DFT results

When Cd₄SnSiO₈ in P2/m, #10 is calculated with SevenNet-l3i5 (machine-learned potential) (remark: doubtful: the cell and its end members may not have kept one structure), the energy of mixing from Cd2SnO4 and Cd2SiO4 in the Pbam structure is 20.90 meV/atom.